First-principles data

compound; space group; case; functional; result
cadmium zinc oxide (CdZn2O3); #36; -; DFT (r2SCAN); "shear modulus 31 GPa; Young's modulus 87 GPa"
CuScAs2O7; #5; -; DFT (r2SCAN); volume 12.6 Å³/atom
In4GeS4; #205; -; hybrid DFT (HSE06); calculated band gap 2.09 eV
calcium hafnium nitride (CaHfN2); #166; -; DFT (r2SCAN); "shear modulus 141.3 GPa; Young's modulus 337 GPa"
Hf3GeO8; #121; -; r2SCAN, of the electrons alone, at long wavelengths; "birefringence 0.078; refractive index 2.126"
lithium magnesium indium telluride (LiMg2InTe4); #121; (110) surface plane; r2SCAN+rVV10; surface energy 0.45 J/m2
sodium calcium chloride (Na3Ca2Cl7); #36; -; DFT (r2SCAN); "density 2.15 g/cm³; energy above competing phases 22 meV/atom; cohesive energy 3.77 eV/atom"
CaAg2SnS4; P-42m; -; DFT (r2SCAN); energy of formation -0.78 eV/atom
kesterite-type Cu2ZnGeS4; -; -; strained cells' stresses (r2SCAN+rVV10); longitudinal modulus, as AMSET was given it 136 GPa
silver zinc gallium telluride (AgZnGaTe3); #122; -; hybrid DFT (HSE06); calculated least direct gap 1.40 eV
Li2Sr2Si5O13; P-1; -; DFT (r2SCAN); net moment 0.00 μB/atom
lanthanum titanium oxide (LaTi2O5); #59; -; DFT (r2SCAN); calculated band gap 0.05 eV